Simulation summary

We ran r²SCAN on the Ga_{Al}–N_{i} pair in AlN (lowest formation energy configuration for each q) (remark: not checked against measurements) and found that its relaxation volume (charge +3, Fermi level at the valence band top) is 16.6 Å³, its relaxation volume (charge +3, Fermi level at the conduction band bottom) is 36.9 Å³, its slope of the formation energy with tensile biaxial strain in the (001) plane (charge +3, Fermi level at the valence band top) is -67 meV/%, its slope of the formation energy with tensile strain under uniaxial stress along [100] (charge +3, Fermi level at the valence band top, minimum over orientations) is -27 meV/% and its slope of the formation energy with tensile strain under uniaxial stress along [100] (charge +3, Fermi level at the valence band top, maximum over orientations) is -19 meV/%. When the etch step PF3(g) → F (on 2 Mo) + PF2 (near the surface, with no covalent bond to it) (PF3 breaking its P-F bond) on ML MoS2 with 1/16 of its upper-layer S sites vacant (cell area 1.40 nm²) is calculated with rev-vdW-DF2//r2SCAN+rVV10 (remark: not checked against measurements), the adsorption energy before reaction (negative if bound) is -0.23 eV and the reaction energy (from the separated reactants to the product) is 1.09 eV. When the N_{O}–Va_{O} pair in alpha-Al2O3 (R-3c) (total spin moment of 0 μB in the +1 charge state and 1 μB in the 0 charge state) is calculated with HISS (remark: such values missed their lab check), the emission width at 0 K (electron capture at charge +1) is 0.76 eV and the emission width at 0 K (hole capture at charge 0) is 0.77 eV. We ran r²SCAN on an O atom (bonded to 2 In and 2 Ga at 1.85 to 2.36 Å) in amorphous 1:2:1 indium-gallium-zinc oxide (defect-free, melt-quenched sample 5) (remark: such values missed their lab check; a learned potential made the glass) and found that its quadrupole coupling C_Q of ¹⁷O is -2.09 MHz and its field-gradient asymmetry η is 0.71.